1. monoclinic PtPbS2Se (No. 12), constrained to the PtGeS2Se lattice: rVV10 average nearest-neighbour interatomic distance 2.454 angstrom, mean bond length between the Pb site and its 4 nearest neighbours 2.626 angstrom
2. tetragonal ZrCo2As2 (No. 139), constrained to the ZrCo2P2 lattice: r2SCAN meta-GGA softest optical mode frequency at q = 0 (negative if unstable) 150.4 cm⁻¹